Within r2SCAN meta-GGA, a (010)-oriented Ge2 S3 Sc5 surface (space group C2/m, no. 12) is found to have a r2SCAN molecular adsorption energy of H2 of -0.23 eV.

La2Mn3RhP4 (space group P-4m2) was studied in r2SCAN meta-GGA, where its formation energy from the elements equals -1.07 eV per atom.

O8 P2 V3 (space group Pmna, no. 53) was studied in r2SCAN+U, where its volume per atom equals 10.3 Å³ per atom.

Within DFT (PBEsol), As26 I1 In27 (space group F-43m, no. 216) is found to have a magnetization M of 0.00 Bohr magnetons per atom.